[SevenNet-l3i5 (machine-learned potential)] Au1 Ga1 Pd1 Sn1 in #156: bulk elastic modulus = 84 GPa
[PBE] rock-salt lead selenide: bulk elastic modulus = 47 GPa; vs observed: bulk modulus 48.5 GPa
[PET-OMAD-S (machine-learned potential)] ordered LiI0.75Br0.25 in #221: bulk elastic modulus = 23 GPa
[PBEsol] breithauptite (nickel antimonide): bulk elastic modulus = 129 GPa